Simulation summary

r²SCAN+rVV10 gives the band of the skeletal bend at CH bonded to two C and Hf (mixed with the bend of CH bonded to two C and Hf; skeletal bend at HfH bonded to five C, N and O; the higher in wavenumber of 2 such; 2 modes per cell) at the reacting site after the step O-Hf(C5H5)(NMe2)2* → O-HfH(C5H5)(NMe2)* + MeN=CH2 (earlier: HfCp(NMe2)3 binds at O-H and loses NMe2 as HNMe2) on α-cristobalite SiO$_{2}$(101) with a single-silanol density of 4.9 nm⁻² (1.6 nm² cell) (remark: not checked against measurements; the product may have lower forms) an infrared intensity (per cell, field normal to the surface) of 3.3 km/mol.
r²SCAN+rVV10 gives the band of the rock of SiH3 bonded to Ge (4 modes per cell) at the reacting site after the step Si2H6(g) → SiH3* + SiH3* (at the two atoms of one dimer (bare Ge and bare Ge)) on Si (001) (2×1 phase, H-capped elsewhere) (2.4 nm² cell) (remark: not checked against measurements; this method's intensities are noisy on Si and Ge, and weak ones by twofold or more; the product may have lower forms) an infrared intensity (per cell, field normal to the surface) of 0.6 km/mol.
rev-vdW-DF2 predicts that the band of the symmetric N-H stretch of NH2 bonded to Hf and Si (one mode per cell) at the reacting site after the step N-H* + Hf(NEtMe)4 → N-Hf(NEtMe)3* + HNEtMe on β-phase Si$_{3}$N$_{4}$ (0001) surface with areal densities of 6.0 NH$_{2}$/nm² and 6.0 NH/nm² (1.5 nm² cell) (remark: not checked against measurements; the product may have lower forms) has an infrared intensity (per cell, field normal to the surface) of 0.0 km/mol.
DFT (PBEsol) gives the band of the Mo-O stretch of O bonded to Mo (one mode per cell) at the reacting site after the step O-H* + MoOCl4 → O-MoOCl3* + HCl on hydroxyl-covered (0001) face of alpha-Al$_{2}$O$_{3}$ with 15.3 bridged OH groups/nm² (1.4 nm² cell) (remark: not checked against measurements; the product may have lower forms) an infrared intensity (per cell, field normal to the surface) of 6.5 km/mol.